r2SCAN+rVV10 run on C2H4AlCl4Cu (Pna21) finished: mean Bader charge on copper atoms = 0.68 e, mean Bader charge on aluminum atoms = 2.46 e, mean Bader charge on carbon atoms = -0.17 e, mean Bader charge on hydrogen atoms = 0.09 e, mean Bader charge on chlorine atoms = -0.79 e